Compound	Case	Functional	Largest local spin magnetic moment μ_spin [μ_B]
1T-PtS₂	vanadium atom occupying a Pt lattice site, V doping level: 16.7%	rVV10	1.272